Simulation summary

Compound	Symmetry	Case	Method	Result
Mg₆B₂N	P3̄m1	-	r2SCAN	atomic volume 16 Å3/atom
BaPtSe₃	P6₃/mmc	-	r2SCAN+rVV10	atomic volume 26 Å3/atom
TlBi	P6̄m2	-	r2SCAN+rVV10	heat of formation 0.0 eV atom⁻¹
TiVO₄	C2/m	double counting: following, bands: r2scan, kelvin: 600, wavelength: 633	r2SCAN+DMFT at 600 K with no U on the anions, paramagnetic, at long wavelengths	DMFT refractive index n in the long-wavelength limit 2.64
Cu3TaO4	Cmmm	-	r2SCAN	atomic volume 14 Å3/atom
ZnGa₂SnP₄	I4̄	temperature: 300	r2SCAN	r2SCAN BTE lattice thermal conductivity along c at room temperature 46.89 W m-1 K-1
trifluoramine (NF₃)	R3m	-	BSE on r2SCAN	F K-edge linear dichroism 2.94 Mb; Bethe-Salpeter exciton binding energy Eb of the first F 1s absorption peak 8.8 eV
Cu₂ZrTe₂Se	C2/m	-	HSE06	electron complexity factor (HSE06) 2; me* (HSE06, lightest direction) 0.37 mₑ; largest principal electron effective mass (HSE06) 3.42 mₑ; min[E_CB2(k) − E_CB1(k)] for k near the CBM (HSE06) 0.47 eV; assured Fermi surface complexity factor for electrons from HSE06 2; assured electron density-of-states effective mass (HSE06) 1.21 mₑ
KInSb4	Pnma	-	r2SCAN	atomic volume 36 Å3/atom
K₃TaNb₂B₆O₁₈	Pc	(010) slab	r2SCAN	VBM depth below vacuum 6.6 eV
Cs₂MnO₃	Cmcm	-	r2SCAN+U	atomic volume 23 Å3/atom
YNiZnSi₂	I4̄m2	-	PBEsol	atomic volume 15 Å3/atom